| formula | symmetry | case | method | remark | result |
|---|---|---|---|---|---|
| α-cristobalite SiO2(101) with 4.9 single Si-OH groups per nm² | - | reaction O-SiMe3* + H2O → O-H* + SiMe3(OH) (inhibitor's displacement; following O-H* + SiMe3(NMe2) → O-SiMe3* + HNMe2; the grafted Si is bonded to one O of the surface), 1.63 nm² cell | transition-state theory on ωB97M-V//r²SCAN+rVV10 with a CCSD(T) cluster correction | not checked against measurements | log₁₀ of the rate of crossing the barrier from the gas, per free site, in s⁻¹, at p = 1 Torr and T = 100 °C -15.2; log₁₀ of the rate of crossing the barrier from the gas, per free site, in s⁻¹, at p = 1 Torr and T = 200 °C -11.8; log₁₀ of the rate of crossing the barrier from the gas, per free site, in s⁻¹, at p = 1 Torr and T = 300 °C -9.5; log₁₀ of the rate of crossing the barrier from the gas, per free site, in s⁻¹, at p = 1 Torr and T = 400 °C -7.9; common logarithm of the rate constant in s⁻¹ for the adsorbed reactant to cross the barrier at 100 °C -11.8; common logarithm of the rate constant in s⁻¹ for the adsorbed reactant to cross the barrier at 200 °C -6.8 |
| amorphous InGaZnO4 | - | Ga atom (bonded to 4 O; to 5 O without the defect; 2.31 Å from the defect) at interstitial H (charge -1; as a hydroxyl; nearest metals Ga at 2.3 Å, Ga at 2.5 Å, Zn at 2.8 Å, In at 2.9 Å and In at 3.0 Å) | r2SCAN | such values missed their lab check; a learned potential made the glass; it may ionize in a larger cell; metals trap two of the electrons, and in HSE06 such forms are almost never as stable as charge +1; includes a lasting rearrangement of the glass | ⁷¹Ga quadrupole coupling C_Q (eQV_zz/h) 19.0 MHz; electric field gradient asymmetry parameter 0.64 |
| H2O on non-hydrogen-terminated diamond(100)(2×1) with symmetric dimer rows | - | coverage 0.99 per nm², intact | RPBE-D3//r²SCAN+rVV10 | the same calculation in r2SCAN+rVV10 missed its lab check; at best metastable, as a reacted form is lower in r2SCAN+rVV10 | E_slab+ads − E_slab − E_ads,free -0.15 eV |
| amorphous W64B20N16 with an W vacancy | - | mean over sites | PBEsol on r²SCAN geometries | not checked against measurements; a learned potential made the glass; sites were chosen for an easy hop of the host's atom | vacancy migration energy by exchange with an adjacent W atom 0.74 eV |
| 4H-SiC (P63mc) with N on 6.25% of the C sites (3.0×10²¹ cm⁻³) | - | periodic array of neutral dopants, site beside 4 Si (quasi-cubic), at the undoped r2SCAN lattice, site symmetry 3m, no spin-orbit coupling | r2SCAN | the same calculation in HSE06 missed its lab check; another form is close in energy, and other methods may prefer it | calculated bandgap shift of the undoped host with the same number of added electrons and a uniform compensating background -0.027 eV; m*_opt (undoped host + jellium, same electron concentration) 0.508 m_0; bare plasma frequency ωp of the dopant-free host with equally many electrons in jellium 2.87 eV |
| gas-phase dissociative ionization e⁻ + HfCl(OEt) → Hf(OEt)⁺ + Cl + 2 e⁻ | - | - | PBE0-D3(BJ)//ωB97X-D3(BJ) | not checked against measurements; the spin-orbit correction may lower a closed shell slightly too much | minimum energy thermochemically required for the reaction at 0 K 11.17 eV |
| gas-phase reaction ReO3Me → ReO2Me + O | - | - | a collision-limit estimate on CCSD(T)//PBE0-D3(BJ) | not checked against measurements; a ground state's spin is unsure | log₁₀ of the upper-bound high-pressure-limit rate coefficient in s⁻¹ at 200 °C -52.0; log₁₀ of the upper-bound high-pressure-limit rate coefficient in s⁻¹ at 300 °C -39.8; log₁₀ of the upper-bound high-pressure-limit rate coefficient in s⁻¹ at 400 °C -31.2 |
| ScCd3 | P63/mmc | r2SCAN structure | r2SCAN | - | areal ballistic conductance for transport normal to the (0001) plane 0.539 ×10¹⁵ S/m²; areal ballistic conductance for transport normal to the (10-10) plane 0.500 ×10¹⁵ S/m²; areal ballistic conductance for transport normal to the (11-20) plane 0.510 ×10¹⁵ S/m²; areal ballistic conductance for transport normal to the (10-11) plane 0.536 ×10¹⁵ S/m² |
| Li7Ge2 | Cmmm | r2SCAN structure, axes c < a < b | r²SCAN with spin–orbit coupling + Boltzmann transport with a constant mean free path | the same calculation in r2SCAN missed its lab check; so anisotropic that a polycrystal's value can lie far from the mean | normal Hall coefficient at 295 K (low field along a, negative for n-type conduction) -13.1 ×10⁻¹⁰ m³/C; ordinary low-field Hall coefficient RH for B ∥ b at 295 K (negative for electrons) -10.1 ×10⁻¹⁰ m³/C; initial slope dρ_H/dB of the ordinary Hall resistivity at 295 K for B ∥ c (negative if electron-like) 15.0 ×10⁻¹⁰ m³/C; ordinary RH at 295 K (low-field limit, directional average, negative if electron-like) -2.75 ×10⁻¹⁰ m³/C |
| C6* (ring) → C6* (chain) on Al3Ta(110) (Al-terminated) | - | chain-C6: a chain of bare carbon atoms, ring-C6: a ring of bare carbon atoms | RPBE//rev-vdW-DF2 | the surface itself rearranges | activation energy from the adsorbed reactant 0.56 eV |
| otherwise H-terminated Si(001)-(2×1) | - | reaction Ge2H6(g) → GeH3* + GeH3* (dissociative adsorption) at the two atoms of one dimer (bare Ge and bare Ge), 2.36 nm² cell | transition-state theory on ωB97M-V//r²SCAN+rVV10 | r2SCAN+rVV10 missed its lab check on barriers | log₁₀ of the rate of crossing the barrier from the gas, per free site, in s⁻¹, at p = 1 Torr and T = 400 °C 0.8; log₁₀ of the rate of crossing the barrier from the gas, per free site, in s⁻¹, at p = 1 Torr and T = 600 °C 1.0; log₁₀ of the rate of crossing the barrier from the gas, per free site, in s⁻¹, at p = 1 Torr and T = 800 °C 1.1; log₁₀ of the rate of crossing the barrier from the gas, per free site, in s⁻¹, at p = 1 Torr and T = 1000 °C 1.2; common logarithm of the rate constant in s⁻¹ for the adsorbed reactant to cross the barrier at 400 °C 7.7; common logarithm of the rate constant in s⁻¹ for the adsorbed reactant to cross the barrier at 600 °C 8.6 |
| amorphous indium gallium oxide with an atomic In:Ga ratio of 2:1 | - | O atom (bonded to 4 In; 3.31 Å from the defect) at an O vacancy (charge +2; the missing O was bonded to 2 In and 1 Ga; nearest metals Ga at 1.8 Å, In at 2.5 Å, In at 2.6 Å, In at 2.9 Å and In at 3.4 Å) | LAK on r²SCAN geometries | such values missed their lab check; a learned potential made the glass; includes a lasting rearrangement of the glass | ¹⁷O C_Q 1.67 MHz |
| beta-Ga2O3 | C2/m | Mn on Ga's site, charge 0, spin 2, on the Ga site with 6 O at a mean 2.00 Å, about C1 symmetry, nucleus: Mn with 6 O at 1.92 to 2.21 Å, part of the defect and with the most spin | HSE06 | not checked against measurements | ⁵⁵Mn quadrupole coupling constant CQ -60.3 MHz; asymmetry parameter η 0.21 |
| gaseous Rh(O)H | - | name: hydridooxorhodium | PBE0-D3(BJ)//ωB97X-D3(BJ) | not checked against measurements; a ground state's spin is unsure | adiabatic electron affinity (AEA) 1.68 eV; vertical electron detachment energy of the anion 1.76 eV |
| hydroxylated α-Al2O3(0001), with 5.1 terminal OH and 5.1 bridging OH per nm² | - | reaction O-H* + Hf(NEtMe)4 → O-Hf(NEtMe)3* + HNEtMe (first ligand exchange), 1.37 nm² cell | r²SCAN+rVV10 | - | change in zero-point energy on adsorption, before reaction 0.02 eV; zero-point vibrational energy (ZPVE) correction to the reaction energy between separated reactants and separated products 0.05 eV |
| otherwise H-terminated Si(110) | - | band of the symmetric N-H stretch of NH2 bonded to Si (one mode per cell) at the reacting site after the step NH3(g) → NH2* + H* (at two bonded surface atoms (bare Si and bare Si)), 1.3 nm² cell | r²SCAN+rVV10 | the product may have lower forms | harmonic vibrational frequency 3501 cm⁻¹; anharmonic frequency (Morse estimate) 3342 cm⁻¹; harmonic wavenumber ν̃ of the deuterated analogue (D instead of H) 2530 cm⁻¹ |